First-principles data

C15H13ClO4 (space group P-1, No. 2) was studied in r2SCAN+rVV10, where its nearest-neighbour C–H distance equals 1.08 Å, its nearest-neighbour C–O distance equals 1.21 Å, its dNN(C–C) equals 1.38 Å and its nearest-neighbour C–Cl distance equals 1.74 Å.

SrCuPuO5 (space group C2/c, No. 15) was studied in r2SCAN, where its nearest-neighbour Cu–O distance equals 1.90 Å, its nearest-neighbour Pu–O distance equals 1.93 Å and its nearest-neighbour Sr–O distance equals 2.45 Å.

Cu6GaSn (space group Pmm2, No. 25) was studied in r2SCAN, where its dNN(Cu–Cu) equals 2.54 Å, its nearest-neighbour Cu–Ga distance equals 2.59 Å and its nearest-neighbour Cu–Sn distance equals 2.67 Å.

ScInWO6 (space group P-31c, No. 163) was studied in r2SCAN, where its nearest-neighbour W–O distance equals 1.92 Å, its nearest-neighbour Sc–O distance equals 2.09 Å and its nearest-neighbour In–O distance equals 2.19 Å.

Within r2SCAN+rVV10, TlMgInCl6 (space group P-31c) is found to have a nearest-neighbour Mg–Cl distance of 2.50 Å, a nearest-neighbour In–Cl distance of 2.53 Å and a nearest-neighbour Tl–Cl distance of 3.16 Å.

La6As5Se (space group C2/m, No. 12) was studied in r2SCAN+rVV10, where its nearest-neighbour La–As distance equals 3.04 Å and its nearest-neighbour La–Se distance equals 3.12 Å.

Within r2SCAN+rVV10, C15H10BrFO3S (space group P-1) is found to have a nearest-neighbour C–H distance of 1.08 Å, a nearest-neighbour C–F distance of 1.34 Å, a nearest-neighbour C–O distance of 1.36 Å, a dNN(C–C) of 1.37 Å, a nearest-neighbour O–S distance of 1.44 Å and a nearest-neighbour C–Br distance of 1.90 Å.

Within r2SCAN+rVV10, C14H40Si6 (space group P-1, No. 2) is found to have a nearest-neighbour C–H distance of 1.09 Å, a nearest-neighbour Si–H distance of 1.49 Å and a nearest-neighbour Si–C distance of 1.87 Å.

Within r2SCAN, Li3CeY2Se6 (space group C2/m, No. 12) is found to have a nearest-neighbour Li–Se distance of 2.79 Å, a nearest-neighbour Y–Se distance of 2.87 Å and a nearest-neighbour Ce–Se distance of 2.95 Å.

Within r2SCAN, TiZnAl2 (space group P4/mmm) is found to have a nearest-neighbour Ti–Al distance of 2.76 Å and a nearest-neighbour Zn–Al distance of 2.76 Å.

Within r2SCAN, CaIr6Si4 (space group P-6m2, No. 187) is found to have a nearest-neighbour Ir–Si distance of 2.40 Å and a nearest-neighbour Ca–Si distance of 3.04 Å.

La8RuRh2 (space group C2/m, No. 12) was studied in r2SCAN, where its nearest-neighbour La–Ru distance equals 2.73 Å and its nearest-neighbour La–Rh distance equals 2.80 Å.

K5NpO5 (space group C2, No. 5) was studied in r2SCAN, where its nearest-neighbour Np–O distance equals 2.09 Å and its nearest-neighbour K–O distance equals 2.56 Å.

K2CeUTe4 (space group P2/m) was studied in r2SCAN+rVV10, where its nearest-neighbour U–Te distance equals 3.19 Å, its nearest-neighbour Ce–Te distance equals 3.21 Å and its nearest-neighbour K–Te distance equals 3.50 Å.

Within r2SCAN, LaAu4Al8Ge (space group I4/mmm, No. 139) is found to have a nearest-neighbour Au–Al distance of 2.57 Å, a nearest-neighbour Au–Ge distance of 2.57 Å and a nearest-neighbour La–Ge distance of 3.29 Å.

TlPbBr2Cl (space group Cmcm, No. 63) was studied in r2SCAN+rVV10, where its nearest-neighbour Pb–Cl distance equals 2.86 Å, its nearest-neighbour Pb–Br distance equals 3.03 Å and its nearest-neighbour Tl–Cl distance equals 3.16 Å.

SrLaMnRuO6 (space group Pc, No. 7) was studied in r2SCAN+U, where its nearest-neighbour Ru–O distance equals 1.95 Å, its nearest-neighbour Mn–O distance equals 2.09 Å, its nearest-neighbour La–O distance equals 2.41 Å and its nearest-neighbour Sr–O distance equals 2.48 Å.

Sc4CoBi (space group C2/c, No. 15) was studied in r2SCAN, where its nearest-neighbour Sc–Co distance equals 2.60 Å and its nearest-neighbour Sc–Bi distance equals 3.07 Å.

Within r2SCAN+U, TlCuAlF6 (space group C2) is found to have a nearest-neighbour Al–F distance of 1.79 Å, a nearest-neighbour Cu–F distance of 1.90 Å and a nearest-neighbour Tl–F distance of 2.76 Å.

Within r2SCAN, HfFeCo4 (space group F-43m, No. 216) is found to have a dNN(Co–Co) of 2.37 Å, a nearest-neighbour Fe–Co distance of 2.78 Å and a nearest-neighbour Hf–Co distance of 2.78 Å.

Within r2SCAN+U, ZnNiTiO(PO4)2 (space group Pnma, No. 62) is found to have a nearest-neighbour P–O distance of 1.51 Å, a nearest-neighbour Ti–O distance of 1.72 Å, a nearest-neighbour Zn–O distance of 1.97 Å and a nearest-neighbour Ni–O distance of 2.00 Å.

Within r2SCAN+U+rVV10, Cs3ZnMn2Cl9 (space group R3m, No. 160) is found to have a nearest-neighbour Zn–Cl distance of 2.46 Å, a nearest-neighbour Mn–Cl distance of 2.52 Å and a nearest-neighbour Cs–Cl distance of 3.59 Å.

Within r2SCAN, La2Mg4RuPd (space group Amm2, No. 38) is found to have a nearest-neighbour La–Ru distance of 2.39 Å, a nearest-neighbour Mg–Ru distance of 2.76 Å, a nearest-neighbour Mg–Pd distance of 2.79 Å and a nearest-neighbour La–Pd distance of 2.87 Å.

Within r2SCAN, La3B2N3 (space group P2/m, No. 10) is found to have a nearest-neighbour B–N distance of 1.42 Å and a nearest-neighbour La–N distance of 2.50 Å.

Na5AgGe2S7 (space group C2/c, No. 15) was studied in r2SCAN, where its nearest-neighbour Ge–S distance equals 2.20 Å, its nearest-neighbour Ag–S distance equals 2.58 Å and its nearest-neighbour Na–S distance equals 2.80 Å.

Cs3PbCo2F9 (space group P-3m1, No. 164) was studied in r2SCAN+U, where its nearest-neighbour Co–F distance equals 2.05 Å, its nearest-neighbour Pb–F distance equals 2.44 Å and its nearest-neighbour Cs–F distance equals 3.07 Å.

Ti2WGa2 (space group P4/mbm) was studied in r2SCAN, where its dNN(Ga–Ga) equals 2.43 Å, its nearest-neighbour Ti–Ga distance equals 2.53 Å and its nearest-neighbour W–Ga distance equals 2.66 Å.

Ra2MnPuO6 (space group Fmmm, No. 69) was studied in r2SCAN+U, where its nearest-neighbour Mn–O distance equals 1.93 Å, its nearest-neighbour Pu–O distance equals 1.99 Å and its nearest-neighbour Ra–O distance equals 2.96 Å.

Within r2SCAN, Ta6Cr5Ru (space group Immm, No. 71) is found to have a nearest-neighbour Ta–Cr distance of 2.65 Å and a nearest-neighbour Ta–Ru distance of 2.71 Å.

Within r2SCAN, K6SnF12 (space group R-3, No. 148) is found to have a nearest-neighbour Sn–F distance of 1.98 Å, a dNN(F–F) of 2.36 Å and a nearest-neighbour K–F distance of 2.57 Å.

SnTe3 (space group P4/mmm, No. 123) was studied in r2SCAN+rVV10, where its nearest-neighbour Sn–Te distance equals 3.16 Å and its dNN(Te–Te) equals 3.16 Å.

Within r2SCAN+rVV10, Rb2KTl3Cl6 (space group C2/m) is found to have a nearest-neighbour K–Cl distance of 3.10 Å, a nearest-neighbour Tl–Cl distance of 3.15 Å and a nearest-neighbour Rb–Cl distance of 3.22 Å.